First-principles data

| compound | symmetry | theory | theoretical band gap [eV] |
|---|---|---|---|
| Cs3CeAc3S8 | R-3m | hybrid DFT (HSE06) | 2.53 |
| CuTa4S8 | F-43m | DFT (r2SCAN) | 0.00 |
| In2Cr2TiS6 | C2/m | hybrid DFT (HSE06) | 0.80 |
| Na2LiI2Br | Cmc21 | hybrid DFT (HSE06) | 5.05 |
| TlMnScBr6 | P-31c | hybrid DFT (HSE06) | 3.67 |
| CsRbCuF4 | Cmcm | DFT (r2SCAN) | 0.66 |
| RbK2PbCl5 | Immm | hybrid DFT (HSE06) | 3.98 |
| K3Mn2SnCl9 | P-3m1 | r²SCAN+U+rVV10 | 3.28 |
| Rb2N2Cl | C2/m | hybrid DFT (HSE06) | 1.45 |
| Sr2Pt2Sn | C2/c | hybrid DFT (HSE06) | 0.00 |
| NbV2Ru | P4/mmm | DFT (r2SCAN) | 0.00 |
| Y3Ni2B2N3 | I4/mmm | DFT (r2SCAN) | 0.00 |
| C4H14N2O10S2V | P-1 | hybrid DFT (HSE06) | 4.27 |
| BaAu2P4 | Fddd | hybrid DFT (HSE06) | 0.68 |
| Mg2(SeO3)F2 | Pnma | hybrid DFT (HSE06) | 6.81 |
| Rb3VOF5 | I4mm | hybrid DFT (HSE06) | 4.18 |